Calculated properties

Calculations on N2Se3O2 [C2/c] with rVV10 yield an isotropic shear modulus μ (Hill approximation) of 9.86 GPa, a Young's modulus E in the Hill approximation of 25.51 GPa and a Poisson's ratio from the Hill-averaged bulk and shear moduli of 0.293.
Calculations on InGaAlAs3 [P3m1, no. 156] with PBEsol yield an isotropic shear modulus μ (Hill approximation) of 35.06 GPa, a Young's modulus E in the Hill approximation of 89.07 GPa, an elastic stiffness coefficient c11 of 116.2 GPa, an elastic stiffness coefficient c12 of 40.19 GPa and an elastic stiffness coefficient c13 of 34.74 GPa.
With LDA, we obtain for ordered Na0.5Li1.5Se [P-4m2, no. 115] an isotropic shear modulus μ (Hill approximation) of 19.73 GPa, a Young's modulus E in the Hill approximation of 49.95 GPa, an elastic stiffness coefficient c11 of 64.54 GPa, an elastic stiffness coefficient c12 of 20.89 GPa and an elastic stiffness coefficient c13 of 20.84 GPa.
Calculations on CaAl2TiO6 [R-3, no. 148] with PET-OMat-S (machine-learned potential) yield an isotropic shear modulus μ (Hill approximation) of 63.19 GPa, a Young's modulus E in the Hill approximation of 161.5 GPa, an elastic stiffness coefficient c11 of 308.7 GPa, an elastic stiffness coefficient c12 of 94.80 GPa, an elastic stiffness coefficient c13 of 43.02 GPa and an elastic stiffness coefficient c33 of 173.3 GPa.
With PBEsol, we obtain for Mg3CdO4 [Pmmm] an isotropic shear modulus μ (Hill approximation) of 91.87 GPa, a Young's modulus E in the Hill approximation of 230.2 GPa, a Poisson's ratio from the Hill-averaged bulk and shear moduli of 0.253, an isotropic aggregate V_P of 7.480 km/s and a v_t (polycrystal) of 4.303 km/s.
Calculations on ordered Mg0.2Cd0.4Zn0.4O [R3m, no. 160] with SevenNet-0+D3(BJ) (machine-learned potential) yield an isotropic shear modulus μ (Hill approximation) of 26.55 GPa, a Young's modulus E in the Hill approximation of 73.86 GPa, an elastic stiffness coefficient c11 of 154.1 GPa, an elastic stiffness coefficient c12 of 85.79 GPa, an elastic stiffness coefficient c13 of 85.39 GPa and an elastic stiffness coefficient c33 of 202.8 GPa.
With PBEsol, we obtain for Lu2ZrO5 [C2/c, no. 15] an isotropic shear modulus μ (Hill approximation) of 64.50 GPa, a Young's modulus E in the Hill approximation of 171.0 GPa, a Poisson's ratio from the Hill-averaged bulk and shear moduli of 0.326, an isotropic aggregate V_P of 5.585 km/s and a v_t (polycrystal) of 2.840 km/s.
Calculations on NiAl7 [Fm-3m, no. 225] with PET-OMat-S (machine-learned potential) yield an isotropic shear modulus μ (Hill approximation) of 29.84 GPa, a Young's modulus E in the Hill approximation of 80.61 GPa, an elastic stiffness coefficient c11 of 144.3 GPa, an elastic stiffness coefficient c12 of 63.06 GPa, an elastic stiffness coefficient c44 of 24.23 GPa and a Poisson's ratio from the Hill-averaged bulk and shear moduli of 0.351.
Calculations on Hf3AgGa2 [P4/mmm] with PET-OMat-S (machine-learned potential) yield an isotropic shear modulus μ (Hill approximation) of 38.15 GPa, a Young's modulus E in the Hill approximation of 102.5 GPa, an elastic stiffness coefficient c11 of 148.0 GPa, an elastic stiffness coefficient c12 of 77.79 GPa, an elastic stiffness coefficient c13 of 97.10 GPa and an elastic stiffness coefficient c33 of 138.1 GPa.
With r2SCAN, we obtain for ordered Ba0.5Ca0.5Se [R-3m, no. 166] an isotropic shear modulus μ (Hill approximation) of 27.12 GPa, a Young's modulus E in the Hill approximation of 67.59 GPa, an elastic stiffness coefficient c11 of 76.24 GPa, an elastic stiffness coefficient c12 of 24.70 GPa and an elastic stiffness coefficient c13 of 30.50 GPa.
With PET-OMat-S (machine-learned potential), we obtain for Fe4Sn3 [I4/mmm, no. 139] (remark: doubtful: the cell is unstable against strain in DFT) an isotropic shear modulus μ (Hill approximation) of 14.94 GPa, a Young's modulus E in the Hill approximation of 40.73 GPa, an elastic stiffness coefficient c11 of 114.7 GPa, an elastic stiffness coefficient c12 of 48.45 GPa, an elastic stiffness coefficient c13 of 24.46 GPa and an elastic stiffness coefficient c33 of 57.77 GPa.
Calculations on SrLaPt2P2 [P-3m1] with PET-OMAD-S (machine-learned potential) yield an isotropic shear modulus μ (Hill approximation) of 38.11 GPa, a Young's modulus E in the Hill approximation of 101.0 GPa, an elastic stiffness coefficient c11 of 178.4 GPa, an elastic stiffness coefficient c12 of 97.11 GPa, an elastic stiffness coefficient c13 of 67.12 GPa and an elastic stiffness coefficient c33 of 102.9 GPa.
With PET-OMat-S+D3(BJ) (machine-learned potential), we obtain for Ba2AgP [R-3m] an isotropic shear modulus μ (Hill approximation) of 12.03 GPa, a Young's modulus E in the Hill approximation of 30.76 GPa, an elastic stiffness coefficient c11 of 47.14 GPa, an elastic stiffness coefficient c12 of 15.84 GPa, an elastic stiffness coefficient c13 of 17.02 GPa and an elastic stiffness coefficient c33 of 24.78 GPa.
Calculations on Li2SiSe3 [Imm2, no. 44] with SevenNet-0 (machine-learned potential) yield an isotropic shear modulus μ (Hill approximation) of 9.89 GPa, a Young's modulus E in the Hill approximation of 26.45 GPa, a Poisson's ratio from the Hill-averaged bulk and shear moduli of 0.337, an isotropic aggregate V_P of 3.499 km/s, a v_t (polycrystal) of 1.735 km/s and an elastic Debye temperature θ_D of 202.4 K.
Calculations on In2S2Se [Immm, no. 71] with PET-MAD-S 1.6 (machine-learned potential) yield an isotropic shear modulus μ (Hill approximation) of 27.62 GPa, a Young's modulus E in the Hill approximation of 69.63 GPa, a Poisson's ratio from the Hill-averaged bulk and shear moduli of 0.260, an isotropic aggregate V_P of 4.114 km/s, a v_t (polycrystal) of 2.342 km/s and an elastic Debye temperature θ_D of 266.6 K.
With PET-OMAD-S (machine-learned potential), we obtain for NaYW2O8 [I-4] an isotropic shear modulus μ (Hill approximation) of 21.16 GPa, a Young's modulus E in the Hill approximation of 58.45 GPa, an elastic stiffness coefficient c11 of 143.5 GPa, an elastic stiffness coefficient c12 of 70.50 GPa, an elastic stiffness coefficient c13 of 46.11 GPa and an elastic stiffness coefficient c33 of 129.7 GPa.